Computed values

orthorhombic CaIrGa₄ (Pmma), (0 0 1)-oriented surface, thickness t = 20.7 Å
functional: hybrid DFT (HSE06)
vacuum work function: 3.3 eV